Calculated properties

When the (1 1 0) face of LiAu2Cd (I-4m2, no. 119) is calculated with DFT-r2SCAN, the workfunction is 3.92 eV.
We ran DFT-r2SCAN on the (3 1 0) face of Ta5Ge3 (I4/mcm, no. 140) and found that its workfunction is 4.45 eV.
We ran DFT-r2SCAN on the (102) surface of CaMnFeGe2 (P4/nmm) and found that its workfunction is 3.63 eV.
When the (1 5 0) face of TbCuSi2 (Cmcm, no. 63) is calculated with DFT-r2SCAN, the workfunction is 4.09 eV.
We ran DFT-r2SCAN on the (10-12) face of Mn3Pt (P6_3/mmc, no. 194) and found that its workfunction is 4.08 eV.
When the (0 1 1) face of Ti3Ni4As4 (Immm, no. 71) is calculated with DFT-r2SCAN, the workfunction is 4.30 eV.
We ran DFT-r2SCAN on the (2 2 1) face of Ti2TaGe2 (P4/mbm, no. 127) and found that its workfunction is 4.25 eV.
We ran DFT-r2SCAN on the (2 1 1) face of MnFe7 (I4/mmm, no. 139) and found that its workfunction is 3.94 eV.
When the (0 1 0) face of Fe3Co7 (C2/m, no. 12) is calculated with DFT-r2SCAN, the workfunction is 4.83 eV.
When the (0 1 0) face of YTaN2 (Pnma, no. 62) is calculated with DFT-r2SCAN, the workfunction is 3.48 eV.
We ran DFT-r2SCAN on the (3 0 1) face of Ta4Fe4Si7 (I4/mmm, no. 139) and found that its workfunction is 4.62 eV.
We ran DFT-r2SCAN on the (1 0 2) face of MnFe4 (Fmmm, no. 69) and found that its workfunction is 3.78 eV.
We ran DFT-r2SCAN on the (1 1 1) face of beta-Ti3Au and found that its workfunction is 3.55 eV.
We ran DFT-r2SCAN on the (2 1 0) face of CaAg2Cd9 (I4_1/amd, no. 141) and found that its workfunction is 3.94 eV.
When the (2 0 1) face of B20 MnSi is calculated with DFT-r2SCAN, the workfunction is 4.45 eV.
When the (1 1 0) face of tetragonal TiRh is calculated with DFT-r2SCAN, the workfunction is 4.26 eV.
When the (0001) face of KTi4N5 (R-3m, no. 166) is calculated with DFT-r2SCAN, the workfunction is 2.71 eV.
We ran DFT-r2SCAN on the (1 0 0) face of TaRe (Pm-3m, no. 221) and found that its workfunction is 3.17 eV.
When the (1 1 0) face of antiperovskite Sc3InN (Pm-3m, no. 221) is calculated with DFT-r2SCAN, the workfunction is 2.80 eV.
When the (116) surface of LiAu7Al2 (I4/mmm) is calculated with DFT-r2SCAN, the workfunction is 4.71 eV.
When the (22-43) surface of Li6CuGa2 (R-3m) is calculated with DFT-r2SCAN, the workfunction is 3.09 eV.
When the (2 1 0) face of Fe4Ni (I4/m, no. 87) is calculated with DFT-r2SCAN, the workfunction is 4.54 eV.
We ran DFT-r2SCAN on the (2 0 1) face of CaNi4As2 (P4_2/mnm, no. 136) (spin-paired calculation) and found that its workfunction is 4.00 eV.
When the (0 2 3) face of Sm4AlSe2 (Cmcm, no. 63) is calculated with r2SCAN+rVV10, the workfunction is 3.20 eV.
When the (2 1 1) face of Ti2MnRh (Fm-3m, no. 225) (spin-paired calculation) is calculated with DFT-r2SCAN, the workfunction is 3.66 eV.
When the (100) surface of BaPd2Sb2 (P4/nmm) is calculated with DFT-r2SCAN, the workfunction is 3.83 eV.
We ran DFT-r2SCAN on the (100) surface of A15 Ti3Hg (Pm-3n) and found that its workfunction is 3.74 eV.
We ran DFT-r2SCAN on the (3 1 1) face of Fe6Ga (C2/m, no. 12) and found that its workfunction is 4.73 eV.
When the (1 5 1) face of MnPd5 (Cmmm, no. 65) is calculated with DFT-r2SCAN, the workfunction is 4.77 eV.
When the (0 1 0) face of Sc2Au (Pnma, no. 62) is calculated with DFT-r2SCAN, the workfunction is 3.63 eV.
When the (110) surface of Ti6PtSb (Pm-3) is calculated with DFT-r2SCAN, the workfunction is 3.32 eV.
When the (0 1 3) face of orthorhombic MnNiSi is calculated with DFT-r2SCAN, the workfunction is 4.60 eV.